Relaxed structures from a DFT study of these cases:
- Zr in place of one Ir atom 0.6 Å below the Si-terminated IrSi(011) surface; axes b < a < c
- Zr in place of one Ir atom 0.8 Å below the Si-terminated IrSi(011) surface; axes b < a < c
- Zr in place of one Ir atom 3.5 Å below the Si-terminated IrSi(011) surface; axes b < a < c

They can include metastable forms, forms that only their symmetry keeps from distorting, and reference structures, such as a clean host or a free molecule. Many lattices were held, and may come from another functional. Learned potentials proposed many of the starting structures, and made any amorphous part.

A slab (31 Ir, 32 Si and 1 Zr atoms), relaxed in rev-vdW-DF2 with the first 20 atoms held:
64
Lattice="9.0045 0 0 -2.1388 8.7468 0 0 0 24.1" pbc="T T F"
Si 1.628 0.965 5.5
Si 7.384 2.563 5.5
Si 5.061 5.339 5.5
Si 1.812 6.936 5.5
Ir 3.87 0.513 6.288
Ir 8.356 0.492 6.288
Ir 2.784 4.865 6.288
Ir 7.303 4.887 6.288
Ir 0.675 2.987 6.55
Ir 5.194 3.008 6.55
Ir -0.377 7.381 6.55
Ir 4.108 7.36 6.55
Si 6.166 0.937 7.338
Si 2.918 2.535 7.338
Si 0.594 5.311 7.338
Si 6.351 6.908 7.338
Si 2.835 0.018 8.418
Si 8.591 1.615 8.418
Si 6.268 4.391 8.418
Si 3.02 5.989 8.418
Ir -0.495 3.927 9.243
Ir 3.996 3.913 9.214
Ir -1.568 8.284 9.194
Ir 2.942 8.298 9.23
Ir 1.892 2.031 9.444
Ir 5.337 6.392 9.447
Ir 6.395 2.053 9.476
Ir 0.82 6.425 9.459
Si 5.258 8.714 10.211
Si 4.121 1.585 10.295
Si 1.819 4.354 10.272
Si -1.441 5.962 10.307
Si 0.861 0.588 11.336
Si 4.286 4.975 11.347
Si 1.906 7.774 11.332
Si 7.487 3.415 11.355
Ir 4.155 7.334 12.042
Ir 0.721 2.933 12.11
Ir 5.247 2.938 12.25
Ir -0.289 7.268 12.243
Ir 7.65 1.046 12.312
Ir 3.13 1.046 12.432
Ir 2.126 5.368 12.437
Ir 6.547 5.444 12.459
Si 5.399 0.59 13.161
Si -0.162 4.947 13.173
Si 6.468 7.77 13.189
Si 3.019 3.332 13.295
Si 3.26 6.779 14.19
Si -0.195 2.304 14.285
Si 5.518 3.995 14.4
Si 0.021 8.413 14.378
Ir 6.533 1.837 14.983
Ir 2.138 2.032 15.117
Ir 1.04 6.169 15.051
Ir 4.394 0.035 15.235
Ir 7.767 4.432 15.193
Ir 5.424 6.26 15.228
Ir 8.934 0.038 15.309
Si -1.177 6.731 15.881
Si 4.476 8.325 15.922
Si 4.354 2.339 15.983
Si 0.903 3.88 15.951
Zr 3.404 4.833 16.149

A slab (31 Ir, 32 Si and 1 Zr atoms), relaxed in rev-vdW-DF2 with the first 20 atoms held:
64
Lattice="9.0045 0 0 -2.1388 8.7468 0 0 0 24.1" pbc="T T F"
Si 1.628 0.965 5.5
Si 7.384 2.563 5.5
Si 5.061 5.339 5.5
Si 1.812 6.936 5.5
Ir 3.87 0.513 6.288
Ir 8.356 0.492 6.288
Ir 2.784 4.865 6.288
Ir 7.303 4.887 6.288
Ir 0.675 2.987 6.55
Ir 5.194 3.008 6.55
Ir -0.377 7.381 6.55
Ir 4.108 7.36 6.55
Si 6.166 0.937 7.338
Si 2.918 2.535 7.338
Si 0.594 5.311 7.338
Si 6.351 6.908 7.338
Si 2.835 0.018 8.418
Si 8.591 1.615 8.418
Si 6.268 4.391 8.418
Si 3.02 5.989 8.418
Ir -0.478 3.941 9.209
Ir -1.565 8.294 9.227
Ir 2.965 8.297 9.229
Ir 3.993 3.934 9.263
Ir 6.418 2.065 9.43
Ir 0.827 6.447 9.438
Ir 1.901 2.041 9.473
Ir 5.332 6.411 9.461
Si 4.163 1.579 10.195
Si -1.425 5.959 10.237
Si 1.785 4.386 10.33
Si 5.25 8.738 10.259
Si 0.807 0.627 11.345
Si 7.507 3.428 11.33
Si 1.918 7.763 11.339
Si 4.207 5.055 11.372
Ir 5.218 2.975 12.068
Ir 4.141 7.354 12.129
Ir 0.7 2.956 12.166
Ir -0.311 7.299 12.185
Ir 3.089 1.12 12.278
Ir 6.534 5.475 12.325
Ir 7.636 1.067 12.382
Ir 2.035 5.449 12.571
Si 5.348 0.667 13.168
Si 3.026 3.349 13.192
Si -0.275 4.951 13.198
Si 6.48 7.766 13.234
Si 0.086 8.545 14.169
Si 5.627 3.996 14.251
Si 3.217 6.774 14.295
Si -0.166 2.303 14.363
Ir 5.514 6.298 15.006
Ir 2.151 1.95 15.108
Ir 6.58 1.873 15.097
Ir 3.29 4.511 15.228
Ir 4.407 0.052 15.303
Ir 7.908 4.458 15.361
Ir -2.003 8.681 15.366
Zr 0.811 6.431 15.527
Si 4.576 8.361 15.78
Si 4.389 2.476 15.893
Si 1.1 3.79 16.062
Si 7.265 6.54 16.503

A slab (31 Ir, 32 Si and 1 Zr atoms), relaxed in rev-vdW-DF2 with the first 20 atoms held:
64
Lattice="9.0045 0 0 -2.1388 8.7468 0 0 0 24.1" pbc="T T F"
Si 1.628 0.965 5.5
Si 7.384 2.563 5.5
Si 5.061 5.339 5.5
Si 1.812 6.936 5.5
Ir 3.87 0.513 6.288
Ir 8.356 0.492 6.288
Ir 2.784 4.865 6.288
Ir 7.303 4.887 6.288
Ir 0.675 2.987 6.55
Ir 5.194 3.008 6.55
Ir -0.377 7.381 6.55
Ir 4.108 7.36 6.55
Si 6.166 0.937 7.338
Si 2.918 2.535 7.338
Si 0.594 5.311 7.338
Si 6.351 6.908 7.338
Si 2.835 0.018 8.418
Si 8.591 1.615 8.418
Si 6.268 4.391 8.418
Si 3.02 5.989 8.418
Ir -0.493 3.932 9.24
Ir 3.988 3.921 9.246
Ir -1.565 8.29 9.204
Ir 2.955 8.294 9.242
Ir 0.807 6.433 9.447
Ir 5.332 6.397 9.415
Ir 1.897 2.033 9.466
Ir 6.406 2.064 9.463
Si 5.273 8.729 10.196
Si 4.139 1.583 10.261
Si 1.795 4.38 10.319
Si -1.453 5.968 10.276
Si 1.851 7.736 11.328
Si 0.823 0.595 11.352
Si 7.508 3.436 11.358
Si 4.251 4.995 11.363
Ir 4.149 7.353 11.936
Ir 0.74 2.946 12.155
Ir 5.253 2.944 12.207
Ir 7.637 1.077 12.306
Ir -0.35 7.286 12.253
Ir 3.114 1.038 12.354
Ir 6.529 5.458 12.411
Ir 2.056 5.453 12.556
Si 5.379 0.595 13.068
Si 3.027 3.325 13.171
Si -0.228 4.966 13.212
Si 6.374 7.751 13.23
Si 3.365 6.821 14.124
Si -0.266 2.428 14.312
Si 5.598 4.11 14.365
Si -0.126 8.382 14.38
Ir 6.436 1.926 14.901
Ir 2.055 1.948 14.995
Ir 4.33 0.045 15.141
Ir 3.257 4.524 15.201
Ir 5.463 6.349 15.201
Ir 8.788 0.176 15.287
Ir -1.092 4.501 15.345
Zr 1.135 6.295 15.53
Si 4.277 2.438 15.851
Si 4.379 8.389 15.907
Si -1.39 6.851 16.002
Si 1.026 3.678 16.171

A slab (31 Ir, 32 Si and 1 Zr atoms), relaxed in rev-vdW-DF2 with the first 20 atoms held:
64
Lattice="9.0045 0 0 -2.1388 8.7468 0 0 0 24.1" pbc="T T F"
Si 1.628 0.965 5.5
Si 7.384 2.563 5.5
Si 5.061 5.339 5.5
Si 1.812 6.936 5.5
Ir 3.87 0.513 6.288
Ir 8.356 0.492 6.288
Ir 2.784 4.865 6.288
Ir 7.303 4.887 6.288
Ir 0.675 2.987 6.55
Ir 5.194 3.008 6.55
Ir -0.377 7.381 6.55
Ir 4.108 7.36 6.55
Si 6.166 0.937 7.338
Si 2.918 2.535 7.338
Si 0.594 5.311 7.338
Si 6.351 6.908 7.338
Si 2.835 0.018 8.418
Si 8.591 1.615 8.418
Si 6.268 4.391 8.418
Si 3.02 5.989 8.418
Ir -1.593 8.29 9.149
Ir -0.475 3.915 9.22
Ir 3.998 3.955 9.218
Ir 2.916 8.33 9.262
Ir 6.459 2.052 9.442
Ir 0.808 6.412 9.444
Ir 5.315 6.423 9.455
Ir 1.95 1.993 9.593
Si 4.252 1.705 10.199
Si 1.788 4.322 10.347
Si 7.547 5.914 10.322
Si 5.233 8.713 10.316
Si 0.811 0.463 11.29
Si 2.097 7.406 11.279
Si 7.715 3.317 11.408
Si 4.415 4.937 11.379
Ir 5.32 2.788 12.231
Ir -0.165 7.278 12.232
Ir 4.272 7.227 12.322
Ir 0.976 2.757 12.393
Zr 3.16 0.936 12.543
Ir 7.806 0.977 12.467
Ir 2.143 5.338 12.499
Ir 6.728 5.3 12.495
Si 3.26 3.462 13.34
Si 6.61 7.613 13.306
Si 5.706 0.585 13.423
Si -0.079 4.853 13.383
Si -0.085 2.185 14.523
Si 5.792 3.829 14.462
Si 3.346 6.549 14.486
Si 0.104 8.074 14.55
Ir 2.261 1.77 14.991
Ir 5.667 6.153 15.174
Ir 6.706 1.679 15.328
Ir 1.117 6.036 15.288
Ir 2.329 8.646 15.314
Ir -2.055 8.647 15.407
Ir -1.017 4.216 15.481
Ir 3.537 4.291 15.486
Si 4.489 2.206 15.983
Si 1.257 3.761 16.02
Si 4.64 8.133 15.991
Si -1.118 6.546 16.073
